DFT results

- Sc11Nb3O24 (space group No. 1), Zr incorporated on the Sc sublattice (ZrSc), position 1a, x/a = 0.18, y/b = 0.36, z/c = 0.88: r²SCAN with HSE06 band edges no. of unpaired electrons for defect charge +1 0.00, no. of unpaired electrons for defect charge 0 1
- natrotantite (Na2Ta4O11), Mg incorporated on the Na sublattice (MgNa): r²SCAN with HSE06 band edges (remark: further charges may be stable) no. of unpaired electrons for defect charge +1 0.00, no. of unpaired electrons for defect charge 0 1
- Ba6Te3SeS2 (space group C2/m), N on S's site: r²SCAN+rVV10 with HSE06 band edges no. of unpaired electrons for defect charge +2 1, no. of unpaired electrons for defect charge +1 0.00, no. of unpaired electrons for defect charge 0 1, no. of unpaired electrons for defect charge -1 0.00
- Lu2SiO5 (space group No. 14), C incorporated on the O sublattice (CO), 4e site (0.29, 0.06, 0.3): r²SCAN with HSE06 band edges no. of unpaired electrons for defect charge +4 0.00, no. of unpaired electrons for defect charge +3 1, no. of unpaired electrons for defect charge +2 0.00, no. of unpaired electrons for defect charge 0 0.00, no. of unpaired electrons for defect charge -1 1, no. of unpaired electrons for defect charge -2 0.00